- RhSbSe (P213): strained cells' levels (r2SCAN, without spin-orbit coupling) hole deformation potential 1.7 eV
- lithium magnesium germanate (Li2MgGeO4) (Pc): strained cells' levels (r2SCAN, without spin-orbit coupling) hole deformation potential 2.4 eV
- In4Se3S (Cm), temperature: 600, bands: hse06, carriers: holes, doping: 19: strained cells' levels (r2SCAN, without spin-orbit coupling) hole deformation potential 2.6 eV
- wurtzstannite copper zinc silicon selenide: strained cells' levels (r2SCAN, without spin-orbit coupling) hole deformation potential 1.9 eV
- HgCd2Se2S (Cmc21): strained cells' levels (r2SCAN, without spin-orbit coupling) hole deformation potential 2.4 eV
- bismuth(III) sulfide (Bi2S3) (Pnma): strained cells' levels (r2SCAN, without spin-orbit coupling) hole deformation potential 1.6 eV
- ordered Hg0.25Zn0.75Se (Pmn21): strained cells' levels (r2SCAN, without spin-orbit coupling) hole deformation potential 2.2 eV
- strontium calcium silicide SrCaSi (Pnma): strained cells' levels (r2SCAN, without spin-orbit coupling) hole deformation potential 3.0 eV
- sodium strontium arsenide NaSrAs (P-62m): strained cells' levels (r2SCAN, without spin-orbit coupling) hole deformation potential 2.9 eV
- mercury zinc telluride HgZn2Te3 (Imm2), temperature: 600, bands: hse06, carriers: holes, doping: 19: strained cells' levels (r2SCAN, without spin-orbit coupling) hole deformation potential 2.5 eV
- antimony(III) telluride (Sb2Te3) (Pnma): strained cells' levels (r2SCAN, without spin-orbit coupling) hole deformation potential 3.1 eV
- CuBS2 (I-42d): strained cells' levels (r2SCAN, without spin-orbit coupling) hole deformation potential 1.0 eV
- tin selenohypodiphosphate (Sn2P2Se6) (Pc): strained cells' levels (r2SCAN, without spin-orbit coupling) hole deformation potential 2.1 eV
- As2Se2S (C2/m): strained cells' levels (r2SCAN, without spin-orbit coupling) hole deformation potential 2.3 eV
- Sr5As2P6 (C2/m), temperature: 600, bands: hse06, carriers: holes, doping: 19: strained cells' levels (r2SCAN, without spin-orbit coupling) hole deformation potential 2.1 eV
- CaGeSe2 (R-3m), temperature: 900, bands: hse06, carriers: holes, doping: 19: strained cells' levels (r2SCAN, without spin-orbit coupling) hole deformation potential 2.1 eV